{"compound": "(10-10) Zr2Ta3Ir surface", "space_group": "P6_3/mmc", "system": "slab thickness = 4.8 Å", "method": "TASK", "work function [eV]": 3.31}
{"compound": "(100) In2Sn5 surface", "space_group": "Immm", "system": "slab thickness = 6.7 Å", "method": "HSE06", "work function [eV]": 4.09}